Calculated properties

According to r²SCAN, an O atom (of a hydroxyl; neighbours Zn at 2.08 Å (which has 4 O), In at 2.22 Å (6 O), In at 2.25 Å (6 O); H at 0.971 Å; 0.97 Å from the defect) at interstitial H (charge +1; as a hydroxyl; nearest metals In at 2.7 Å, Zn at 2.8 Å, In at 2.8 Å, In at 3.1 Å and In at 3.1 Å) in amorphous InGaZnO4 cooled from the melt at 270 K/ps (remark: not checked against measurements; a learned potential made the glass; includes a lasting rearrangement of the glass; without the cell's charged background, about 0.2 eV higher per unit of positive charge; with the core hole its sign may differ) has an initial-state O 1s binding-energy shift (relative to its element's mean in the defect-free film) of 0.77 eV and an initial-state O 1s binding-energy shift (relative to the same atom without the defect) of 0.83 eV.